Calculated properties

* clean Cu(100), Cl atom (in Cl4W; bonded to W, and to Cu of the surface; one of 4 alike) of the adsorbed product of the step WCl5 → WCl4* + Cl*, coverage 0.99 per nm²: RPBE ΔSCF on r2SCAN+rVV10 geometries (remark: its lab check passed, but had no case like this; may be in another magnetic state; the product may have lower forms) Cl 2p3/2 BE (vs. EF, one-point calibration to experiment) 198.47 eV
* CH3CH2OH(ads) → CH3CHOH(ads) + H(ads) on Mo(110) at a Cl precoverage of 8.9 nm⁻², 1.12 nm² cell: optB88-vdW//rev-vdW-DF2 (remark: the same calculation in rev-vdW-DF2 missed its lab check on clean surfaces' barriers; the layer rearranges into a higher form than its reference, and a lower one may exist; only an estimate, as no saddle converged) activation energy (Ea) relative to the adsorbed reactant state 1.45 eV, apparent activation barrier, referenced to the gas-phase reactant 1.10 eV
* gaseous ClO2, name: chlorine dioxide: binary-encounter-Bethe (BEB) theory on G0W0 levels//ωB97X-D3(BJ) (remark: this method missed its lab check) maximum total electron ionization cross section σ_max 5.88 Å²
* the third transition state in the aqueous cleavage of the Si-Si bond of SiH(OH)-Si on an edge of a ten-atom cage cut from silicon and capped with H, as on a (100) face (a cluster model of silicon) by NH2O⁻, 3 further explicit waters, etchant at 1 mol/L, associative path; at this point: H transfer: ωB97M-V/SMD//B3LYP-D4 central Si atomic charge (IAO) 1.22 e, IAO partial charge of the leaving silicon atom -0.16 e
* second intermediate in the aqueous cleavage of the Si-Si bond of SiF-Si at a corner of a ten-atom cage cut from silicon and capped with H, as on a (111) face (a cluster model of silicon) by F⁻ with NH4⁺, 3 further explicit waters, etchant at 1 mol/L, its parts already together, associative path; at this point: with the bond broken and a new group on the center: B3LYP-D4/C-PCM Si-Si bond distance (bond to the leaving group) 4.331 angstrom, new-bond length d(Si–O) 1.988 angstrom, angle of the new bond relative to the bond to the leaving group 44 degrees
* bare (10-10) face of AlN, surface Al atom (bonded to 3 N, and to C of the adsorbate; level with the adsorbate-free surface's top heavy atom) beside intact adsorbed hexafluorobutadiene, coverage 1.08 per nm²: r2SCAN ΔSCF on r2SCAN+rVV10 geometries (remark: its lab check passed, but had no case like this; its calibration, in a metal, may not carry over; at best metastable, as a reacted form is lower) BE(Al 2p3/2) relative to E_vac of the surface prior to adsorption (single-line experimental calibration) 78.28 eV
* am-Ga2O3, Ga atom (with a share of the trapped electrons; neighbours O at 1.90, 1.94 and 1.96 Å; nearest metal Ga at 2.45 Å; 2.54 Å from the defect) at interstitial H (charge -1; as a hydroxyl; nearest metals Ga at 2.4 Å, Ga at 2.5 Å, Ga at 2.7 Å, Ga at 2.9 Å and Ga at 3.2 Å): LAK ΔSCF on r2SCAN geometries (remark: not checked against measurements; a learned potential made the glass; metals trap two of the electrons; includes a lasting rearrangement of the glass; without the cell's charged background, about 0.2 eV higher per unit of positive charge) core-electron binding energy shift ΔCEBE of Ga 2p from the Ga mean in the defect-free film -0.45 eV
* diffusion of Pd along the Cu(111)–Ru(0001) coincidence boundary, matched at 13:12 surface cells, rotated by 16.1°, Ru strained by -2.7% and -2.7%: PBEsol (remark: the same calculation in r2SCAN missed its lab check; an idealized interface) migration energy of the Pd–vacancy pair on Cu sites along [-101] 0.84 eV, migration energy of the Pd–vacancy pair on Cu sites along [1-21] 0.84 eV